| Crystal | Space group | System | Theory | Remark | Result | observed |
|---|---|---|---|---|---|---|
| InLaOSe₂(110) | Aem2, #39 | 10.6 Å thin film | hybrid DFT (HSE06) | - | calculated minimum direct band gap 2.590 eV | - |
| SrZnO₂ (strontium zincate) | Pnma, #62 | (100) slab, 5.8 Å thin film | HSE03 | doubtful: the cells may differ in a second way, such as a distortion that only some of them made, so their differences needn't come from the stated change | EA 3.13 eV | - |
| Ni₂PdPtSiGe₃ | Pm, #6 | - | DFT (r2SCAN) | - | mean interatomic distance between germanium and its 6 nearest neighbouring atoms 2.508 Å; mean interatomic distance between silicon and its 6 nearest neighbouring atoms 2.419 Å | - |
| CrPSe₄ | P1̄, #2 | - | r2SCAN+rVV10 | - | maximum site-projected spin moment 3.062 μ_B | - |
| Mg2ZnS2Se | Cmc21 | - | r2SCAN+D4 | - | calculated minimum direct band gap 3.434 eV | - |
| Rb₂TeBr₄I₂ | I4/m, #87 | chlorine on the bromine site (ClBr), 1-in-20 replacement | hybrid DFT (HSE06) | - | unit-cell edge length a 7.946 Å; average distance from the impurity site to its closest neighbour 2.550 Å; ΔV_atom/V_atom -0.259 % | - |
| YNa₂CsBr₆ | R3, #146 | neutral bromine-on-sodium antisite defect (BrNa) (site 2 of 2), 30-atom supercell, elemental reference states | hybrid DFT (HSE06) | - | E_form 3.84 eV | - |
| RuMoNb₂ | Fm3̄m, #225 | tungsten on the molybdenum site (WMo), 1-in-8 replacement | DFT-PBEsol | - | energy of substitution 0.30 eV | - |
| V₂O₃ (vanadium trioxide) | C2/m, #12 | (100) slab, 5.0 Å thin film | PBEsol+DMFT | - | largest local d moment surviving at long times in the paramagnet 1.085 μ_B; instantaneous d-shell moment (maximum over sites) 1.792 μ_B; quasiparticle mass renormalization 3.245 | - |
| andalusite (Al₂SiO₅) | - | indium on the silicon site (InSi), 1-in-4 replacement | TASK | - | calculated widest band gap in the vicinity of the Fermi level 4.920 eV; calculated electronic gap between occupied and empty levels 1.570 eV | undoped Al2SiO5 (andalusite, Pnnm): band gap 9.2 eV (300 K, normal-incidence specular reflectance) |
| Al₃RhCa₂ | P6₃/mmc, #194 | - | DFT (r2SCAN) | - | formation energy from the elements -0.61 eV atom⁻¹ | - |
| Hf5Se7Te3 | P3m1 | Nb substituting for Hf (site 5 of 5), 1 in 15 | rVV10 | - | DOS near E_F (about ±0.4 eV) 0.294 states/eV per atom | - |